Simulation summary

rev-vdW-DF2 predicts that Ti(OiPr)4 adsorbed on bare Al(111) (non-dissociative adsorption, θ = 0.69 nm⁻²) has a shortest bond from adsorbate O to surface Al of 1.86 Å.
rev-vdW-DF2 gives hfac adsorbed on Al-terminated θ-CuAl2(001) precovered with 8.2 F per nm² (1.83 nm² cell, hfac: hexafluoroacetylacetonate) (remark: the surface itself rearranges; the layer rearranges into a lower form than its reference; an adsorbed state may be short-lived; may include a further rebuilding of the surface) a shortest bond from adsorbate O to surface Al of 1.81 Å, a shortest bond from adsorbate C to surface Al of 2.05 Å, a longest O-C bond length within the adsorbate of 1.53 Å, a longest C-C bond length within the adsorbate of 1.53 Å and a longest C-F bond length within the adsorbate of 1.41 Å.